First-principles data

MgCe2FeO6 in C2/m (at 6 GPa) was studied in DFT-PBEsol (remark: doubtful), where its lattice parameter a equals 9.346 angstrom.